With HSE06, we obtain for the (100) Bi2SnBa2 surface [#127] (8.4 Å film) (remark: doubtful) a density of states within about 0.2 eV of the Fermi energy of 0.526 states/eV per atom.